Calculated properties

monoclinic TlCeP2Se6 [P2_1/c]
functional: r²SCAN+rVV10
mean Bader basin volume (Tl): 30.3 Å³
mean Bader basin volume (Ce): 21.3 Å³
mean Bader basin volume (P): 14.6 Å³
mean Bader basin volume (Se): 30.9 Å³

monoclinic Ba2YMg2Bi4 [C2/m]
functional: r²SCAN+rVV10
plasma frequency: 2.34 eV
rms Fermi velocity: 7.72 ×10⁵ m/s
resistivity times mean free path: 73.4 ×10⁻¹⁶ Ω m²
lowest plasma frequency: 0.44 eV
highest plasma frequency: 3.98 eV
resistivity times mean free path along best axis: 25.7 ×10⁻¹⁶ Ω m²

tetragonal Sc2Pd9Cu [P4/mmm]
functional: r²SCAN
energy of formation: -0.59 eV per atom

tetragonal Mn7PtN2 [P4/mmm]
functional: r²SCAN
resistivity times mean free path along worst axis: 408 ×10⁻¹⁶ Ω m²